DFT results

* InGaNAs, (11-20) slab, about 8 Å thick (on the ordered crystal's own axes), with Sb for the outermost As: PBE+D3 conduction band minimum below the vacuum level 4.40 eV
* ordered Zn₀.₅Cd₀.₅O (space group P4/mmm, tetragonal), (110) surface, 4.6 Å film: r²SCAN conduction band minimum below the vacuum level 4.32 eV
* Rb2SiBrI5 (space group I4mm), (100) surface, 15.8 Å film: PBEsol conduction band minimum below the vacuum level 5.31 eV
* 2H-tin disulfide, 2D sheet, 2 layers: LDA conduction band minimum below the vacuum level 5.55 eV [observed: SnS2 (P-3m1): electron affinity 4.16 eV (single crystal, 300 K, slight surface contamination, possible band bending, XPS and IPES)]
* ordered Hf₀.₅Zr₀.₅O₂ (space group Pmmn, orthorhombic), (100) surface, 5.4 Å film: HSE06@PBE conduction band minimum below the vacuum level 1.53 eV
* scandium oxide (space group P-3m1, trigonal), (0001) surface, 16.7 Å film: PBE conduction band minimum below the vacuum level 3.13 eV
* Al₅PAs₃Sb (space group Cm, monoclinic), (010) surface, 8.1 Å film: LDA conduction band minimum below the vacuum level 4.23 eV
* 1T-platinum diselenide, 2D sheet, 2 layers: LDA conduction band minimum below the vacuum level 4.89 eV